crystal, space group, functional, result
BaRh2Zn3, Cmcm, r2SCAN, mean Bader charge (Ba) 1.24 e; mean Bader charge (Rh) -0.77 e; mean Bader charge (Zn) 0.10 e
tetragonal ZrNbAg₂Ge₄ (zirconium niobium silver germanide), P4mm, r2SCAN, mean Bader charge (Zr) 1.49 e; mean Bader charge (Nb) 1.07 e; mean Bader charge (Ag) -0.17 e; mean Bader charge (Ge) -0.56 e
cubic Dy₃Se₄ (dysprosium selenide), I4̄3d, r2SCAN, mean Bader charge (Dy) 1.79 e; mean Bader charge (Se) -1.34 e
AcOAt, P4/nmm, r2SCAN+rVV10, mean Bader charge (Ac) 2.16 e; mean Bader charge (O) -1.45 e; mean Bader charge (At) -0.71 e
orthorhombic NbMoB₂ (niobium molybdenum boride), Pmc2₁, r2SCAN, mean Bader charge (Nb) 1.26 e; mean Bader charge (Mo) 0.60 e; mean Bader charge (B) -0.93 e
hexagonal SrAlGe (strontium aluminum germanide), P6̄m2, r2SCAN, mean Bader charge (Sr) 1.33 e; mean Bader charge (Al) 1.03 e; mean Bader charge (Ge) -2.36 e
Dy6Ni2Ga, Immm, r2SCAN, mean Bader charge (Dy) 0.94 e; mean Bader charge (Ni) -1.79 e; mean Bader charge (Ga) -2.06 e
hexagonal intermetallic SrNi₂Al, P6₃/mmc, r2SCAN, mean Bader charge (Sr) 1.33 e; mean Bader charge (Ni) -1.36 e; mean Bader charge (Al) 1.40 e
triclinic C₁₄H₁₃F₃O₅, P1̄, r2SCAN+rVV10, mean Bader charge (C) 0.46 e; mean Bader charge (H) 0.11 e; mean Bader charge (O) -1.16 e; mean Bader charge (F) -0.68 e
rhombohedral intermetallic YNi₄CuSn₂, R3̄m, r2SCAN, mean Bader charge (Y) 1.69 e; mean Bader charge (Ni) -0.50 e; mean Bader charge (Cu) 0.01 e; mean Bader charge (Sn) 0.15 e
orthorhombic Y₄PdTe (yttrium palladium telluride), Pnma, r2SCAN, mean Bader charge (Y) 1.14 e; mean Bader charge (Pd) -2.73 e; mean Bader charge (Te) -1.82 e
monoclinic Cu₂Pd₂TiHf₂As₄, Pm, r2SCAN, mean Bader charge (Hf) 1.69 e; mean Bader charge (Ti) 1.40 e; mean Bader charge (Pd) -0.52 e; mean Bader charge (Cu) 0.01 e; mean Bader charge (As) -0.94 e